Simulation summary

We ran r2SCAN+rVV10 on a film of fcc Cu(111) on InSe(0001) [P6$_{3}$/mmc] (remark: this method failed a lab check: work of separation) and found that its work per unit area to separate the interface into two free surfaces is 0.797 J/m².
We ran r2SCAN+rVV10 on a film of orthorhombic MgB$_{4}$(001) on monoclinic SrAl$_{4}$O$_{7}$(100) and found that its work per unit area to separate the interface into two free surfaces is 1.43 J/m², its shortest nearest-neighbor distance across the interface is 1.44 angstrom and its dipole-induced potential shift at the interface is 2.00 eV.
We ran r2SCAN+rVV10 on a film of tetragonal CaMoO$_{4}$(001) on tetragonal AgYTe$_{2}$(001) and found that its work per unit area to separate the interface into two free surfaces is 0.565 J/m², its shortest nearest-neighbor distance across the interface is 2.42 angstrom and its dipole-induced potential shift at the interface is -0.840 eV.
We ran r2SCAN+rVV10 on a film of c-BN(110) on rhombohedral YOF(0001) and found that its work per unit area to separate the interface into two free surfaces is 0.454 J/m², its shortest nearest-neighbor distance across the interface is 1.46 angstrom and its dipole-induced potential shift at the interface is 1.63 eV.
When a film of tetragonal CoPt(001) on cubic PbS(100) is calculated with r2SCAN+rVV10 (remark: this method failed a lab check: work of separation), the work per unit area to separate the interface into two free surfaces is 1.94 J/m².
We ran r2SCAN+rVV10 on a film of tetragonal HgCdTe$_{2}$(001) [zincblende (100)] on tetragonal Ca$_{4}$As$_{2}$O(001) and found that its work per unit area to separate the interface into two free surfaces is 0.739 J/m², its shortest nearest-neighbor distance across the interface is 2.66 angstrom and its dipole-induced potential shift at the interface is 1.35 eV.
When a film of cubic Na$_{2}$S(110) on cubic CaTe(100) is calculated with r2SCAN+rVV10, the work per unit area to separate the interface into two free surfaces is 0.704 J/m², the shortest nearest-neighbor distance across the interface is 2.87 angstrom and the dipole-induced potential shift at the interface is -0.746 eV.
We ran r2SCAN+rVV10 on P63/mmc Ru2B3(10-11) on Fm-3m Cu(100) and found that its work per unit area to separate the interface into two free surfaces is 3.78 J/m², its shortest nearest-neighbor distance across the interface is 2.02 angstrom and its work function difference (Ru$_{2}$B$_{3}$ minus Cu) is 0.610 eV.
When a film of fcc Ag(100) on tetragonal XeF$_{2}$(101) is calculated with r2SCAN+rVV10 (remark: this method failed a lab check: work of separation), the work per unit area to separate the interface into two free surfaces is 2.15 J/m².
We ran r2SCAN+rVV10 on a film of tetragonal TiAl$_{3}$(112) on orthorhombic Ca$_{2}$Ga$_{2}$O$_{5}$(010) (remark: this method failed a lab check: work of separation) and found that its work per unit area to separate the interface into two free surfaces is 1.80 J/m².
When Fm-3m Au(111) on C2/c Al2Ge2O7(110), fit 4 is calculated with r2SCAN+rVV10 (remark: this method failed a lab check: work of separation), the work per unit area to separate the interface into two free surfaces is 0.614 J/m².
When a film of rhombohedral PdCoO$_{2}$(01$\bar{1}$5) on cubic HfN(100) is calculated with r2SCAN+rVV10, the work per unit area to separate the interface into two free surfaces is 3.24 J/m², the shortest nearest-neighbor distance across the interface is 2.03 angstrom and the work function difference (PdCoO$_{2}$ minus HfN) is 3.53 eV.
We ran r2SCAN+rVV10 on Cmce Ba2PdF6(100) on Fm-3m SrS(100) and found that its work per unit area to separate the interface into two free surfaces is 1.13 J/m², its shortest nearest-neighbor distance across the interface is 2.36 angstrom and its dipole-induced potential shift at the interface is 0.736 eV.
We ran r2SCAN+rVV10 on a film of body-centered tetragonal In(101) on cubic Ir$_{3}$Ge$_{7}$(110), coincidence cell 2 and found that its work per unit area to separate the interface into two free surfaces is 1.83 J/m², its shortest nearest-neighbor distance across the interface is 2.67 angstrom and its work function difference (In minus Ir$_{3}$Ge$_{7}$) is -0.787 eV.
When a film of trigonal ZrS$_{2}$(0001) on trigonal SrSb$_{2}$O$_{6}$(11$\bar{2}$0) is calculated with r2SCAN+rVV10, the work per unit area to separate the interface into two free surfaces is 0.286 J/m², the shortest nearest-neighbor distance across the interface is 2.89 angstrom and the dipole-induced potential shift at the interface is -0.195 eV.
We ran r2SCAN+rVV10 on a film of hexagonal LaSeF(10$\bar{1}$0) on orthorhombic MoO$_{3}$(100) and found that its work per unit area to separate the interface into two free surfaces is 0.367 J/m², its shortest nearest-neighbor distance across the interface is 2.49 angstrom and its dipole-induced potential shift at the interface is -1.20 eV.
We ran r2SCAN+rVV10 on a film of L12 NbRh$_{3}$(100) on trigonal ZrSe$_{2}$(0001) (remark: this method failed a lab check: work of separation) and found that its work per unit area to separate the interface into two free surfaces is 1.66 J/m².
When a film of rhombohedral SrCN$_{2}$(01$\bar{1}$2) on cubic Si(100), coincidence cell 4 is calculated with r2SCAN+rVV10, the work per unit area to separate the interface into two free surfaces is 0.943 J/m², the shortest nearest-neighbor distance across the interface is 1.89 angstrom and the dipole-induced potential shift at the interface is -2.81 eV.
When I41/amd Sn(100) on P-62m Pd2Si(0001) is calculated with r2SCAN+rVV10, the work per unit area to separate the interface into two free surfaces is 1.98 J/m², the shortest nearest-neighbor distance across the interface is 2.72 angstrom and the work function difference (Sn minus Pd$_{2}$Si) is -0.553 eV.
When a film of cubic antiperovskite Ca$_{3}$PN(110) on trigonal SiO$_{2}$(01$\bar{1}$1) is calculated with r2SCAN+rVV10, the work per unit area to separate the interface into two free surfaces is 2.14 J/m², the shortest nearest-neighbor distance across the interface is 1.65 angstrom and the dipole-induced potential shift at the interface is -2.39 eV.
We ran r2SCAN+rVV10 on Fm-3m Al(100) on Fm-3m RbF(100) (remark: this method failed a lab check: work of separation) and found that its work per unit area to separate the interface into two free surfaces is 0.210 J/m².
When a film of cubic K$_{2}$O(110) on monoclinic HfSe$_{3}$(001), coincidence cell 2 is calculated with r2SCAN+rVV10, the work per unit area to separate the interface into two free surfaces is 0.606 J/m², the shortest nearest-neighbor distance across the interface is 3.32 angstrom and the dipole-induced potential shift at the interface is -2.71 eV.
When R-3m Ba2NF(0001) on C2/c Y2SiO5(10-1) is calculated with r2SCAN+rVV10, the work per unit area to separate the interface into two free surfaces is 1.14 J/m², the shortest nearest-neighbor distance across the interface is 2.17 angstrom and the dipole-induced potential shift at the interface is -0.818 eV.
We ran r2SCAN+rVV10 on a film of monoclinic Ta$_{2}$O$_{5}$(100) on monoclinic AlNbO$_{4}$(20$\bar{1}$) and found that its work per unit area to separate the interface into two free surfaces is 1.01 J/m², its shortest nearest-neighbor distance across the interface is 2.07 angstrom and its dipole-induced potential shift at the interface is 0.700 eV.
When R-3m MgAl2Se4(0001) on Fdd2 Sr3P4(010) is calculated with r2SCAN+rVV10, the work per unit area to separate the interface into two free surfaces is 0.256 J/m², the shortest nearest-neighbor distance across the interface is 3.24 angstrom and the dipole-induced potential shift at the interface is 0.128 eV.
We ran r2SCAN+rVV10 on P4mm BaTiO3(100) on Pmna PdP2O6(210) and found that its work per unit area to separate the interface into two free surfaces is 0.759 J/m², its shortest nearest-neighbor distance across the interface is 2.74 angstrom and its dipole-induced potential shift at the interface is -3.68 eV.
We ran r2SCAN+rVV10 on a film of fcc Rh(100) on perovskite CaSnO$_{3}$(100) (remark: this method failed a lab check: work of separation) and found that its work per unit area to separate the interface into two free surfaces is 2.41 J/m².
We ran r2SCAN+rVV10 on a film of cubic VN(100) on hexagonal Mg(0001), coincidence cell 4 and found that its work per unit area to separate the interface into two free surfaces is 1.40 J/m², its shortest nearest-neighbor distance across the interface is 2.12 angstrom and its work function difference (VN minus Mg) is -0.192 eV.
When a film of cubic Rb$_{2}$Se(111) on fluorite CaF$_{2}$(111) is calculated with r2SCAN+rVV10, the work per unit area to separate the interface into two free surfaces is 0.191 J/m², the shortest nearest-neighbor distance across the interface is 2.74 angstrom and the dipole-induced potential shift at the interface is -0.593 eV.
We ran r2SCAN+rVV10 on a film of orthorhombic BaB$_{2}$Se$_{6}$(001) on rhombohedral Ca$_{2}$PI(0001), coincidence cell 2 and found that its work per unit area to separate the interface into two free surfaces is 0.132 J/m², its shortest nearest-neighbor distance across the interface is 3.62 angstrom and its dipole-induced potential shift at the interface is 0.118 eV.
We ran r2SCAN+rVV10 on Pm-3m PbTiO3(100) on F-43m CdTe(110) and found that its work per unit area to separate the interface into two free surfaces is 0.334 J/m², its shortest nearest-neighbor distance across the interface is 2.35 angstrom and its dipole-induced potential shift at the interface is -0.455 eV.
When a film of hexagonal Hf(0001) on tetragonal CdSiAs$_{2}$(110) is calculated with r2SCAN+rVV10 (remark: this method failed a lab check: work of separation), the work per unit area to separate the interface into two free surfaces is 2.76 J/m².